trigonal PdAuNiSn in #156, on the lattice of InAuNiSn by r2SCAN meta-GGA -> resistivity–mean free path product in the basal plane 13.31 10⁻¹⁶ Ω m², ρλ figure of merit for c-axis transport 15.75 10⁻¹⁶ Ω m²
rhombohedral RbSrCaO6I in #146, at 2.5 GPa by GGA-PBEsol -> average volume per atom 15.4 Å³/atom
hexagonal HfZrTiN3 in #187 by PET-MAD-S 1.6 (machine-learned potential) -> lowest zone-center optical phonon frequency (negative if imaginary) 76.45 cm-1
orthorhombic MgZr3Pt2CuAl2 in #38 by HSE06 hybrid DFT -> average volume per atom 17.7 Å³/atom
Sc3CoAl3SiGe in P-6 by HSE06 hybrid DFT -> B_0 113 GPa
hexagonal BaMgPH in #186, -3% biaxial strain in the (0001) plane by r2SCAN meta-GGA -> average volume per atom 22.2 Å³/atom
tetragonal Ta3VMo2 in #123 by SCAN -> average volume per atom 16.1 Å³/atom
tetragonal CsRbCaF4 in #107 by HSE06+BSE -> E_b^exc of the direct-exciton ground state 1.449 eV, first bright exciton energy E_X 6.688 eV, n at 589 nm including e–h interaction 1.540
Cd5Se4Te in R-3m by PET-MAD-S 1.6 (machine-learned potential) -> B_0 61 GPa
trigonal CsHgInBr6 in #149, on the lattice of CsHgInCl6 by HSE12 -> calculated bandgap energy 4.03 eV
Ca4SeTe3 in Cmmm, -1.5% uniaxial strain along [010] by MN15-L -> calculated bandgap energy 1.83 eV
GaAl2Sb3 in P3m1 by SCAN (remark: doubtful: it includes the strain energy of another functional's geometry) -> enthalpy of formation -0.19 eV per atom